Calculated properties

At the r2SCAN+rVV10 level, the reaction BH3(g) → BH2* + H* (dissociative adsorption) at facing atoms of two dimer rows (bare Si and bare Si) on clean Si(001)-2×1 (2.36 nm² cell) shows a d(B–Si) at the TS (bond formed) of 2.10 Å, a d(H–Si) at the TS (bond formed) of 1.68 Å, a R(B-H) in the transition-state geometry, bond broken of 1.66 Å and a lower bound on the imaginary frequency of the transition state of 359 cm-1.